Computed values

trigonal Co2AlGa2 [#164] / DFT (LDA) / average DOS within approximately ±0.2 eV of the Fermi level: 0.767 states/eV per atom
HfGe2 [Cmcm] / optB88-vdW / average DOS within approximately ±0.2 eV of the Fermi level: 0.266 states/eV per atom